First-principles data

- β-Si₃N₄ (0001) with surface densities of 6.0 nm⁻² for NH₂ and 6.0 nm⁻² for NH, N atom (in C4H15HfN4; bonded to 2 H and N; accepting an H bond from N) of the adsorbed product of the step N-Hf(NMe2)3* + N2H4 → N-Hf(NMe2)2(NHNH2)* + HNMe2 (earlier: Hf(NMe2)4 binds at N-H and loses NMe2 as HNMe2), coverage 0.67 per nm²: r²SCAN on r²SCAN+rVV10 geometries (remark: the product may have lower forms) ground-state partial charge on N from Bader analysis -0.80 e, final-state Bader charge of N, including the core-hole charge -0.94 e, number of electrons gained by the adsorbate on core-hole formation from Bader analysis, which overestimates the charge transfer 0.15